Simulation summary

| crystal | symmetry | theory | magnetic moment per atom [μB per atom] |
|---|---|---|---|
| Zr2TaGe2 | P4/mbm | r²SCAN | 0.00 |
| CaCuSeF | P4/nmm | r2SCAN+rVV10 | 0.00 |
| CaPtZn2 | Pnma | r²SCAN | 0.00 |
| CsSbS2 | P21/c | HSE06+D3 | 0.00 |
| Sc5BS4 | I4/m | r²SCAN | 0.00 |
| MgPd5P | P4/mmm | r²SCAN | 0.00 |
| MgCd2Te3 | Imm2 | r²SCAN | 0.00 |
| dehydroxylated pyrophyllite (Al2Si4O11) | - | r2SCAN+rVV10 | 0.00 |
| Ca5Ga2As6 | Pbam | r²SCAN | 0.00 |
| CdZn3O4 | P3m1 | HSE | 0.00 |
| Ba5AlI4 | I4/m | r²SCAN | 0.00 |
| CdO | P63/mmc | HSE | 0.00 |